Calculated properties

Formula & Symmetry & Case & Method & Surface energy [J/m2] \\
\hline
orthorhombic Ag$_2$BaF$_4$ & Pnma & (1 0 0) surface plane & r2SCAN & 0.49 \\